Calculations on Na3Zr4Se7(02-21) in R3, no. 146 with DFT-r2SCAN (remark: perhaps lowered by a distortion) yield a γ_surf of 0.51 J/m².

Calculations on Al3BS6 in P6_3, no. 173 with DFT-HSE06 yield a theoretical direct band gap of 4.10 eV.

With Boltzmann equation in r2SCAN+U, we obtain for PtTiO4 in I4_1md, no. 109 (temperature: 300) an average κ_lat (r2SCAN+U, 300 K) of 18.2 W/(m·K), a lattice thermal conductivity along the least conductive direction at room temperature (BTE, r2SCAN+U) of 16.77 W/(m·K), a r2SCAN+U Boltzmann-transport phonon thermal conductivity anisotropy factor (highest/lowest direction) at room temperature of 1.26, an average phonon linewidth-to-frequency ratio at room temperature from the Boltzmann transport equation with r2SCAN+U of 1.27 % and a wave-like tunneling fraction of the lattice thermal conductivity at room temperature from the Boltzmann transport equation with r2SCAN+U of 2.61 %.

Experiment gives AlSb (F-43m) a thermal conductivity of 57 W/(m K) (zincblende, 298 K). With r2SCAN+rVV10, we obtain for B3 AlSb (temperature: 300) a maximum directional lattice thermal conductivity at room temperature from the Boltzmann transport equation with r2SCAN of 56.38 W/(m·K), a mean κ_lat at room temperature with no phonon–isotope scattering (r2SCAN phonon BTE) of 58.78 W/(m·K), a r2SCAN+rVV10 four-phonon scattering fraction for heat-carrying modes at room temperature of 21 %, a mean free path above which phonons carry half of the heat at room temperature (Boltzmann transport, r²SCAN) of 325.0 nm, an aa component of the lattice thermal conductivity tensor at room temperature (BTE with r2SCAN force constants) of 56.38 W/(m·K) and a component of the lattice thermal conductivity tensor along b at room temperature (DFT-r2SCAN, BTE) of 56.38 W/(m·K).

Calculations on V2MoN3 in P-62m, no. 189 with DFT-r2SCAN yield a net magnetic moment μ of 0.00 μB/atom.

With DFT-r2SCAN, we obtain for HfTi2TaN4 in P-3m1, no. 164 a r2SCAN superconducting gap anisotropy on the Fermi surface of 43 %, a r2SCAN superconducting coherence length in the clean limit of 98 nm, a λL (clean limit) of 70 nm, a λ⟨ω²⟩ (r2SCAN) of 892 meV² and a r2SCAN logarithmically averaged phonon energy ħω_log of 30.5 meV.

With DFT-r2SCAN, we obtain for ReAl2Sn in P2_1/c, no. 14 an average volume per atom of 19.9 A^3/atom.

Calculations on Mg2HfIr2Ag in P4/mmm, no. 123 with DFT-r2SCAN yield a ΔEf of -0.65 eV/atom.

With DFT-r2SCAN, we obtain for Ti5Pb3 in Cmcm, no. 63 a spin polarization of the current (negative for minority spin) of 0.00 %, a minimum plasma frequency over all directions of 1.12 eV, a plasma frequency maximized over polarization directions of 2.43 eV, a ρ0λ of 35.1 10⁻¹⁶ Ω m², a ρ0λ along the optimal transport axis of 18.3 10⁻¹⁶ Ω m² and a resistivity times electron mean free path along the axis where the product is largest of 72.6 10⁻¹⁶ Ω m².

Calculations on CsAl2TaO6 in I4_1/a, no. 88 with DFT-HSE06 yield a static dielectric constant of 7.3.

Calculations on K2CuAsS4 in Fddd, no. 70 with DFT-r2SCAN yield an average volume per atom of 26.9 A^3/atom.

With DFT-HSE06, we obtain for LaAlN2 in I-42d a ΔEf of -1.27 eV/atom.

With r2SCAN+rVV10, we obtain for HfSn2Se4 in Pbam, no. 55 a ΔEf of -0.89 eV/atom.

Calculations on HgSe2 in Pa-3, no. 205 with DFT-HSE06 yield a theoretical band gap of 0.14 eV.

With r2SCAN+rVV10, we obtain for BeCl2 in I4_1/acd, no. 142 a bulk modulus B0 of 15 GPa.

With a calculation of effective masses (r2SCAN on HSE06's structure, without spin-orbit coupling), we obtain for Zr3SnO8 in Pc, no. 7 (remark: or more) a largest principal effective mass of holes of 50 mₑ.